Calculated properties

Calculations on Y2Ni15Ir2 (R-3m) with r²SCAN yield a distance between nearest nickel atoms of 2.38 angstrom, a distance between nearest iridium atoms of 2.50 angstrom and a first-neighbor distance r(Y–Ir) of 2.93 angstrom.
Calculations on Co2 Sb1 Sc6 (Immm) with r²SCAN yield a largest sphere-integrated spin magnetic moment of 0.55 μ_B.
Calculations on Ti6NbZn (P4/mmm) with r²SCAN yield a site-resolved magnetic moment (Nb) of -0.46 μ_B.
With r²SCAN, we obtain for As3 Sb1 Sc8 Te4 (R-3m) a mean ε2 over 800–2500 nm (interband only, no Drude term) of 6.6.
Calculations on Nb1 Rh5 Y2 Zn2 (P4/mbm) with r²SCAN yield an unscreened free-carrier plasma energy ħω_p of 3.22 eV, a smallest principal value of unscreened ħω_p of 2.52 eV, a lowest plasmon energy of 12.12 eV, a plasmonic figure of merit −ε′/ε″ at 633 nm of 0.09, a solar energy absorption of an opaque layer of 41 % and a visible light transmission (VLT) through a 10 nm film of 25 %.
Calculations on TlAgFeCl5 (C2/c) with r2SCAN+U+rVV10 yield a modulus of the Fe atomic spin moment with SO coupling of 3.87 μ_B.
With r²SCAN, we obtain for Ir5 Rh1 W2 (Amm2) a CIELAB lightness L* of 81, an a* coordinate in CIELAB color space of -2, a CIELAB b* of -2 and a C*_ab of 2.
Calculations on 119Sn Mössbauer spectroscopy of Al3 La2 Sn1 Zn4 (P-4m2) with r²SCAN yield a δ_IS (Sn, rel. to CaSnO3 or SnO2) of 1.83 mm/s, an electric quadrupole splitting at the tin nucleus of 0.96 mm/s, a Sn-site V_zz of -11.6 ×10²¹ V/m² and a η of the EFG at Sn of 0.00.